- face-centered cubic Zr, (001) surface plane, d_slab = 6.7 Å: MEAM (force field) surface energy 2.59 J/m2; vs observed: Zr (α (hcp), P63/mmc): mean surface energy 1.9 J/m²